Computed values

As measured, W (Im-3m) has a shear modulus of 152 GPa (bcc), a Young's modulus of 407 GPa (bcc, 298 K), a C11 of 523 GPa (bcc, single crystal, 298 K), a C12 of 204.37 GPa (cubic, single crystal, 297 K) and a C44 of 151 GPa (bcc, single crystal, 298 K).
Task: estimate the GGA-PBE result for W (space group Im-3m).
Answer: DOS near EF (about ±0.4 eV) 0.486 states/eV per atom, isotropic shear modulus μ (Hill approximation) 154.8 GPa, VRH Young's modulus 396.9 GPa, elastic constant C11 522.6 GPa, elastic constant C12 194.5 GPa and elastic constant C44 148.9 GPa

Q: What does PBE+D3+U give for a (100) slab of Zn3O2S (space group Imm2, orthorhombic) (film thickness 6.9 Å)?
A: The theoretical band-gap energy is 2.04 eV.

Task: estimate the r²SCAN result for an ultrathin sheet of ordered SnPtSe3.5S0.5 (remark: doubtful).
Answer: electron affinity (EA) 4.75 eV

Task: estimate the GGA-PBEsol result for the (010) surface of MgCd2HgSe4 (space group Cm) (6.4 Å film).
Answer: electron affinity (EA) 4.15 eV

Task: estimate the revPBE result for an ultrathin sheet of ZrSnTi2Se8 (remark: doubtful: it includes the strain energy of another functional's geometry).
Answer: mixing energy relative to isostructural ZrTiSe4 and SnTiSe4 sheets 12.56 meV/atom

Task: estimate the MACE-MPA-0 (machine-learned potential) result for AlIn2P2As (space group Cm, monoclinic).
Answer: isotropic shear modulus μ (Hill approximation) 30.21 GPa, VRH Young's modulus 79.44 GPa, ω_max(Γ) of the simulation cell 399.7 1/cm and mixing energy relative to In3P2As and Al3P2As in the Cm structure 16.55 meV/atom

Task: estimate the GGA-PBE result for the neutral point defect V(Zn) in ordered Mg0.5Zn0.5O (space group P3m1, trigonal) (supercell size: 36 atoms).
Answer: M_tot per cell 2 μB and maximum site-projected spin moment 0.268 μB

Q: What does GGA-PBEsol give for La3TiO6 (space group P-62m, hexagonal)?
A: The DOS near EF (about ±0.4 eV) is 0.465 states/eV per atom, the spin polarization P close to the Fermi level is 40.89 % and the maximum site-projected spin moment is 0.470 μB.